{"formula": "Eu-Pt-In compound Eu2Pt2In", "sg": "C2/c, #15", "xc": "DFT (r2SCAN)", "bulk modulus [GPa]": 77}
{"formula": "SrGaSn", "sg": "P63/mmc", "xc": "r²SCAN+rVV10", "bulk modulus [GPa]": 45}
{"formula": "VAl2Ac2O7Br", "sg": "P4bm, #100", "xc": "r²SCAN+U", "bulk modulus [GPa]": 111}
{"formula": "LiSnS2", "sg": "R-3m", "xc": "DFT (PBE)", "bulk modulus [GPa]": 46}
{"formula": "gadolinium gallium hydride GdGaH", "sg": "Cmcm, #63", "xc": "DFT (r2SCAN)", "bulk modulus [GPa]": 76}
{"formula": "thallium gold thorium telluride TlAuThTe3", "sg": "Cmcm, #63", "xc": "r²SCAN+rVV10", "bulk modulus [GPa]": 33}
{"formula": "LaPdGa2", "sg": "Cmcm", "xc": "DFT (r2SCAN)", "bulk modulus [GPa]": 87}
{"formula": "VReB", "sg": "Cmcm", "xc": "DFT (PBE)", "bulk modulus [GPa]": 310}
{"formula": "ScEu2SbO6", "sg": "C2/m, #12", "xc": "DFT (r2SCAN)", "bulk modulus [GPa]": 161}
{"formula": "sodium calcium gold antimonide NaCaAu2Sb2", "sg": "P3m1, #156", "xc": "r²SCAN+rVV10", "bulk modulus [GPa]": 63}
{"formula": "cesium silver arsenide Cs2AgAs", "sg": "Cmcm, #63", "xc": "DFT (r2SCAN)", "bulk modulus [GPa]": 18}
{"formula": "Sc3Al2N4", "sg": "R-3m", "xc": "DFT (r2SCAN)", "bulk modulus [GPa]": 177}